* amorphous In-Zn-O with In:Zn = 5:1, In atom (bonded to 5 O; 3.44 Å from the defect) at interstitial H (charge -1; as H on metal; nearest metals Zn at 1.7 Å, In at 2.0 Å, Zn at 2.5 Å, Zn at 3.2 Å and In at 3.3 Å): LAK on r²SCAN geometries (remark: such values missed their lab check, which had only other elements; a learned potential made the glass; usually not the lowest form at this charge) ¹¹⁵In quadrupolar coupling constant C_Q 191 MHz
* amorphous indium gallium zinc oxide with an atomic ratio of In:Ga:Zn = 2:3:1, In atom (neighbours O at 2.04, 2.12, 2.12, 2.19 and 2.19 Å; nearest metal Ga at 3.17 Å; 1.83 Å from the defect) at an O vacancy (charge +2; the missing O was bonded to 2 In and 2 Zn; nearest metals In at 1.8 Å, Zn at 2.0 Å, Zn at 2.3 Å, In at 3.0 Å and Ga at 3.3 Å): LAK on r²SCAN geometries (remark: such values missed their lab check, which had only other elements; a learned potential made the glass) ¹¹⁵In quadrupolar coupling constant C_Q 266 MHz, quadrupole asymmetry parameter η 0.69
* amorphous In-Ga-O with In:Ga = 2:1, In atom (bonded to 6 O at 2.10 to 2.43 Å), pristine, quenched model 8: r²SCAN with semicore states (remark: such values missed their lab check, which had only other elements; a learned potential made the glass) ¹¹⁵In quadrupolar coupling constant C_Q -220 MHz
* amorphous In-Ga-O with In:Ga = 3:1, In atom (bonded to 5 O and 1 H; to 6 O without the defect; 2.01 Å from the defect) at an O vacancy holding one H (charge -1; as H on metal; the missing O was bonded to 4 In; nearest metals In at 2.0 Å, In at 2.3 Å, In at 2.3 Å, In at 2.3 Å and In at 3.6 Å): LAK on r²SCAN geometries (remark: such values missed their lab check, which had only other elements; a learned potential made the glass; it may ionize in a larger cell; metals trap two of the electrons, and in HSE06 such forms are almost never as stable as charge +1) ¹¹⁵In quadrupolar coupling constant C_Q -125 MHz